crystal & functional & remark & bond dissociation energy at 298 K (as an enthalpy) [kJ mol⁻¹] \\
\hline
gas-phase reaction HfCl2(NMe2)2 → HfCl2(NMe2) + NMe2 & ωB97M(2)//PBE0-D3(BJ) & not checked against measurements & 404.7 \\